Simulation summary

mBEEF predicts that Co<sub>4</sub>HfZrSi<sub>4</sub> [Cmmm] has a V/N of 12.9 Å³ per atom.
HSE06 predicts that RbKNaAs [P6<sub>3</sub>mc] has a V/N of 34.6 Å³ per atom.